Calculated properties

tetragonal Zn$_4$AsPI$_2$ (No. 82) was studied in r²SCAN+rVV10 shifted to the HSE06 gap, where its refractive index for 589 nm light polarised normal to the c axis equals 2.77 and its index of refraction for c-polarized light (589 nm) equals 2.76. Within r²SCAN+rVV10 shifted to the HSE06 gap, trigonal RbTlPuCl$_6$ (rubidium thallium plutonium chloride) (No. 163) is found to have a refractive index for 589 nm light polarised normal to the c axis of 1.92 and an index of refraction for c-polarized light (589 nm) of 1.85. KEr2CuS4 (Cmcm) was studied in r²SCAN shifted to the HSE06 gap, where its n$_a$(589 nm) equals 2.51, its index of refraction for b-polarized light (589 nm) equals 2.43 and its index of refraction for c-polarized light (589 nm) equals 2.57. Within r²SCAN+rVV10 shifted to the HSE06 gap, monoclinic TbSb$_3$S$_6$ (No. 11) is found to have an index of refraction at 31° to the a-axis for a wavelength of 589 nm of 3.22, an index of refraction for b-polarized light (589 nm) of 3.54 and a refractive index n for 589 nm light polarised at 40° to the c axis of 3.65. rhombohedral ScAlCr$_2$S$_6$ (scandium aluminum chromium sulfide) (No. 146) was studied in r²SCAN shifted to the HSE06 gap, where its refractive index for 589 nm light polarised normal to the c axis equals 3.67 and its index of refraction for c-polarized light (589 nm) equals 3.69. monoclinic Co$_8$O$_{16}$TeAs$_2$ (No. 14) was studied in r²SCAN+U shifted to the HSE06 gap, where its index of refraction for b-polarized light (589 nm) equals 2.01, its refractive index n for 589 nm light polarised at 41° to the c axis equals 2.04 and its index of refraction at 27° to the a-axis for a wavelength of 589 nm equals 2.05. Within r²SCAN+rVV10 shifted to the HSE06 gap, monoclinic C$_7$H$_4$CdN$_4$O$_3$ (No. 14) is found to have an index of refraction at 29° to the a-axis for a wavelength of 589 nm of 1.63, an index of refraction for b-polarized light (589 nm) of 1.88 and a refractive index n for 589 nm light polarised at 48° to the c axis of 2.06. tetragonal Ag$_6$TaVSe$_8$ (silver tantalum vanadium selenide) (No. 115) was studied in r²SCAN+rVV10 shifted to the HSE06 gap, where its refractive index for 589 nm light polarised normal to the c axis equals 2.93 and its index of refraction for c-polarized light (589 nm) equals 2.89.